DFT results

Mo2CSi (Pmn21, No. 31) by HSEsol+SOC => calculated band gap 0.0 eV